Ga₂₇As₂₆N (space group P1, triclinic), hole self-trapping
functional: r2SCAN meta-GGA
remark: no self-trapped carrier was found
trapping energy E_trap: 0.00 eV

Zn3(AsO4)2 (space group P21/c), self-trapped electron
functional: r2SCAN meta-GGA
remark: no self-trapped carrier was found
trapping energy E_trap: 0.00 eV

chalcopyrite InGaP2 (space group I-42d), self-trapped electron
functional: r2SCAN meta-GGA
remark: no self-trapped carrier was found
trapping energy E_trap: 0.00 eV

CaGa₂O₄ (space group Pna2₁, orthorhombic), hole self-trapping
functional: r2SCAN meta-GGA
trapping energy E_trap: 1.08 eV
energy level above the valence band maximum: 2.81 eV
distortion energy E_dist: 1.73 eV